Calculated properties

Formula, System, Method, Remark, Result
cleavage of the Ga–As bond by H₃PO₄ in water for the Ga(OH)₂(H₂O)-AsH₂ cluster model of GaAs, "6 additional explicit waters, etchant concentration 1 mol/L, via initial coordination of the entering group to the metal", B3LYP-D4/C-PCM, "this method missed its lab check; the metal has fewer neighbors than in many solids, so may react far more easily than its film; the metal may hold too few waters; ωB97M-V's barriers on metals are below measured ones", increase in Gibbs energy at 25 °C across the pair of points setting the barrier in ωB97M-V 75.3 kJ mol⁻¹
free-standing monolayer GaS, -, dielectric-dependent range-separated hybrid r2SCAN, such values missed their lab check, E_VBM − E_vac -7.34 eV
gas-phase dissociation InF3(SMe2)⁻ → InF3⁻ + Me2S, -, ωB97M-V//ωB97X-D3(BJ), not checked against measurements, energy change on dissociation at 0 K 0.24 eV
Mo(110) with half a monolayer of O adsorbed at three-fold hollows in a (2×1) pattern, "surface Mo atom (bonded to O and 10 Mo, and to I of the adsorbate; 1.1 Å below the adsorbate-free surface's top heavy atom) beside intact adsorbed EtI, adsorption density 0.89 nm⁻²", r2SCAN+rVV10, -, molybdenum–oxygen bond length 2.09 Å; Mo-Mo bond length (min) 2.60 Å; largest bond length d(Mo–Mo) 3.22 Å; molybdenum–iodine bond distance to the adsorbate 2.95 Å
"In-Ga-Zn oxide (amorphous, 2:1:3 metal atomic ratio)", "O atom (neighbours In at 2.00 Å (which has 6 O), In at 2.09 Å (5 O), In at 2.10 Å (6 O); 3.38 Å from the defect) at an O vacancy holding one H (charge +1; as H on metal; the missing O was bonded to 2 In and 2 Zn; nearest metals In at 1.9 Å, Zn at 1.9 Å, In at 2.4 Å, Zn at 2.4 Å and Zn at 3.7 Å)", DFT (r2SCAN), "not checked against measurements; a learned potential made the glass; without the cell's charged background, about 0.2 eV higher per unit of positive charge; with the core hole its sign may differ", initial-state chemical shift of the O 1s binding energy from its mean in the defect-free film -0.55 eV; initial-state oxygen 1s core-electron binding energy minus that of the same atom without the defect -0.62 eV
Ti(CH₂)(CH₃)* → Ti(CH₃)* + CH₂* on the Si-terminated C49-TiSi₂(021) surface (a < c < b), -, optB88-vdW//rev-vdW-DF2, this method puts whole depositions too far uphill, reaction energy at infinite separation of the adsorbed species 0.02 eV
2×1 reconstruction of the Si₀.₅Ge₀.₅ (100) surface terminated with one hydrogen per dimerized atom, "reaction Ge-H* + PCl3 → Ge-Cl* + PHCl2, 1.22 nm² supercell", rev-vdW-DF2//r2SCAN+rVV10, r2SCAN+rVV10 missed its lab check on barriers; a lower path may exist; one random arrangement of the alloy, reaction barrier from the adsorbed state 1.08 eV; apparent activation energy relative to the separated reactants 0.76 eV
AlCl₃ on OH-terminated hexagonal La₂O₃(0001) with 10.0 OH per square nanometre, associative (non-dissociative) adsorption at 0.83 nm⁻², HSE06-D3//r2SCAN+rVV10, "not checked against measurements; partly dissociated, with a bond stretched by over 18%; one of several forms of this termination; counts from the monomer, though the vapour can be largely dimers; the surface is metastable, as it has a lower form; a bond of the surface opens", "E_slab+ads − E_slab − E_ads,free -4.31 eV"